Simulation summary

## N on O's site with added H near the interface of amorphous Al2O3 on bixbyite In2O3(001), 0.1 Å into the bixbyite In2O3 from interface 1
HISS results
remark: one site in one model; the passivant doesn't stay bonded at the defect; includes a wider rearrangement of the stack; the same calculation in HSE06 missed its lab check
transition level above valence band of bixbyite In2O3 (+4/0): 1.66 eV